First-principles data

* Sc5SbTe5 (space group C2/m): r2SCAN density 5.42 g/cm³, energy above competing phases 28 meV/atom, cohesive energy 4.45 eV/atom, states at Fermi level 0.42 per eV per atom
* Cu2O3 (space group R-3c): r²SCAN+U density 6.18 g/cm³, energy above competing phases 168 meV/atom
* Sr3Al2O6 (space group C2/c): r2SCAN density 4.44 g/cm³, energy above competing phases 70 meV/atom, cohesive energy 5.83 eV/atom
* beta-MnS (space group F-43m): r2SCAN density 3.40 g/cm³, energy above competing phases -99 meV/atom, cohesive energy 4.21 eV/atom [measured: density = 3.3 g/cm³ (β, cubic, 298 K); MnS (Fm-3m): cohesive energy = 185 kcal/mol (six-coordinate structure)]
* tetragonal tungsten bronze Sr3Nb5O15: r2SCAN density 5.24 g/cm³, energy above competing phases 31 meV/atom, cohesive energy 6.58 eV/atom, states at Fermi level 0.11 per eV per atom
* YAl2N3 (space group Cmc21): r2SCAN density 4.12 g/cm³, energy above competing phases 99 meV/atom, cohesive energy 5.92 eV/atom
* TaNiH3 (space group Cmcm): r2SCAN density 11.42 g/cm³, energy above competing phases 45 meV/atom, cohesive energy 4.04 eV/atom, states at Fermi level 0.23 per eV per atom
* Cu(IO3)2 (space group P21): r²SCAN+U density 5.19 g/cm³, energy above competing phases -60 meV/atom [measured: density = 5.275 g/cm³ (α, monoclinic)]
* LaBi (space group Fm-3m): r2SCAN density 7.80 g/cm³, energy above competing phases -276 meV/atom, states at Fermi level 0.07 per eV per atom
* KCu2Cl3 (space group Immm): r²SCAN+rVV10 density 3.55 g/cm³, cohesive energy 3.31 eV/atom
* CuCdGaS3 (space group Cm): r²SCAN+rVV10 density 4.64 g/cm³, energy above competing phases 27 meV/atom, cohesive energy 3.66 eV/atom
* Ba2MnB6O12 (space group R-3): r²SCAN+U density 3.94 g/cm³, energy above competing phases -2 meV/atom
* Sr4N2IBr (space group R-3m): r²SCAN+rVV10 density 4.79 g/cm³, energy above competing phases 2 meV/atom, cohesive energy 3.99 eV/atom
* Ag2ZnMnO4 (space group P2/m): r²SCAN+U density 6.90 g/cm³, energy above competing phases -20 meV/atom
* Zn2Si2As3P (space group C2): r2SCAN density 4.42 g/cm³, energy above competing phases 4 meV/atom, cohesive energy 3.34 eV/atom
* Cu3Sn (space group P63/mmc): r2SCAN density 9.15 g/cm³, energy above competing phases 26 meV/atom, cohesive energy 3.71 eV/atom, states at Fermi level 0.24 per eV per atom [measured: Cu3Sn (phase not stated): density = 8.9 g/cm³ (298 K)]
* V3Se2 (space group I4/mmm): r²SCAN+rVV10 density 6.08 g/cm³, energy above competing phases 210 meV/atom, cohesive energy 4.68 eV/atom, states at Fermi level 0.45 per eV per atom
* ScInTe3 (space group P3m1): optB86b-vdW density 5.44 g/cm³, energy above competing phases 22 meV/atom
* La2MoO6 (space group P212121): r2SCAN density 5.77 g/cm³, energy above competing phases 43 meV/atom, cohesive energy 6.53 eV/atom
* SiAs4Te8 (space group F-43m): r²SCAN+rVV10 density 5.57 g/cm³, energy above competing phases 40 meV/atom, cohesive energy 2.84 eV/atom
* BaYCuS3 (space group Cmcm): r2SCAN density 4.61 g/cm³, energy above competing phases -59 meV/atom, cohesive energy 5.14 eV/atom
* Ca4Hf4O11 (space group Pm): r2SCAN density 6.86 g/cm³, energy above competing phases 68 meV/atom, cohesive energy 6.89 eV/atom
* Rb2PtTe2 (space group Immm): r²SCAN+rVV10 density 6.01 g/cm³, energy above competing phases -53 meV/atom, cohesive energy 3.50 eV/atom
* Li3Ga(BO3)2 (space group P-1): r2SCAN density 2.97 g/cm³, energy above competing phases 14 meV/atom, cohesive energy 5.52 eV/atom